DFT results

| Formula | System | Method | Remark | Result |
|---|---|---|---|---|
| Si-O-N glass (N/(N+O) = 0.16) | - | r²SCAN+rVV10 | a learned potential made the glass; the cells have voids; this method failed its lab check; its conductivities tend to be low | thermal conductivity (Allen-Feldman, 100 K) 0.451 W/m·K; thermal conductivity (Allen-Feldman, 150 K) 0.657 W/m·K; thermal conductivity (Allen-Feldman, 200 K) 0.804 W/m·K; thermal conductivity (Allen-Feldman, 250 K) 0.911 W/m·K; thermal conductivity (Allen-Feldman, 400 K) 1.11 W/m·K; thermal conductivity (Allen-Feldman, 500 K) 1.18 W/m·K |
| Ge–Si–Te glass (23 at.% Ge, 37 at.% Si and 40 at.% Te) | - | r²SCAN+rVV10 | a learned potential made the glass; this method failed its lab check; its conductivities tend to be low | thermal conductivity (Allen-Feldman, 600 K) 0.161 W/m·K |
| Si0.419C0.581:H glass (26 at.% H, ρ = 1.889 g/cm³) | - | r²SCAN+rVV10 | a learned potential made the glass | pressure -3.9 GPa |
| AlN glass (atomic ratio Al:N = 50:50) | aluminum-site molybdenum (Mo_Al), mean across sites | HSE | this method missed its lab check in oxides; a learned potential made the glass; often inside a band | vertical defect level above Ev, charge state +2 to +3 -0.48 eV; vertical trap depth below the conduction band edge for q = +2 → +3 4.01 eV; vertical defect level above Ev, charge state 0 to -1 3.44 eV; vertical trap depth below the conduction band edge for q = 0 → -1 0.06 eV |
| Ti–Zr–N glass (42 at.% Ti, 22 at.% Zr and 36 at.% N) | - | r²SCAN | a learned potential made the glass | harmonic specific heat at 500 K 0.509 J g⁻¹ K⁻¹; harmonic specific heat at 600 K 0.521 J g⁻¹ K⁻¹ |
| InZnZrGaOx glass (In:Zn:Zr:Ga = 47:27:16:10) | - | r²SCAN+rVV10 | a learned potential made the glass | Cahill-Pohl minimum thermal conductivity at 300 K 0.95 W/m·K; Cahill-Pohl lower limit to the thermal conductivity at high T 1.1 W/m·K; longitudinal sound velocity 5.23 km/s; transverse sound velocity 2.63 km/s |
| GeO glass (atomic ratio Ge:O = 33.3:66.7) | interstitial sodium (Na_i), averaged over sites, EF = E_VBM, μ_Na from bcc Na | r²SCAN | the same calculation in HSE06 failed its lab check; a learned potential made the glass | E_form for charge state +1 -5.31 eV |
| Al-Hf-O-N glass (cation ratio Al:Hf = 62:38, N/(N+O) = 0.19) | - | r²SCAN+rVV10 | a learned potential made the glass | Cahill-Pohl minimum thermal conductivity at 300 K 1.1 W/m·K; Cahill-Pohl lower limit to the thermal conductivity at high T 1.3 W/m·K; longitudinal sound velocity 5.95 km/s; transverse sound velocity 3.16 km/s |